Simulation summary

C₄H₈N₂S₂ in C2/c, at 2 GPa by HISS (remark: doubtful) => direction-averaged hole mass m_h (harmonic mean) 3.677 m0
La1 Se1 Te1 Tl1 in P6̄m2 by DFT (PBEsol) => direction-averaged hole mass m_h (harmonic mean) 0.309 m0, G_Hill 17.44 GPa, E_Hill 45.10 GPa, elastic stiffness constant C11 56.60 GPa, elastic stiffness constant C12 24.97 GPa
Ce1 F1 N1 in R3̄m, +5.4% shear strain between [1-100] and [0001] by DFT (PBEsol) (remark: doubtful) => direction-averaged hole mass m_h (harmonic mean) 1.403 m0
tetragonal BaMoO₄, -3% uniaxial strain along [100] by r2SCAN meta-GGA => direction-averaged hole mass m_h (harmonic mean) 2.985 m0, strain-induced change in total energy 2.485 meV/atom, uniaxial stress (+ tensile, − compressive) -1.513 GPa
Li1 Se2 V1 in R3m by r2SCAN meta-GGA => direction-averaged hole mass m_h (harmonic mean) 1.259 m0
double perovskite NaLa₂TaO₆, +3% shear strain between [010] and [001] by DFT (PBEsol) (remark: doubtful) => direction-averaged hole mass m_h (harmonic mean) 2.980 m0
Mg4CdHgS6 in P2/m by TASK => direction-averaged hole mass m_h (harmonic mean) 0.678 m0
CIN in P4/nmm by DFT-LDA => direction-averaged hole mass m_h (harmonic mean) 1.481 m0, elastic stiffness constant C11 5.74 GPa, elastic stiffness constant C12 7.15 GPa, elastic stiffness constant C13 5.22 GPa, elastic stiffness constant C33 157.7 GPa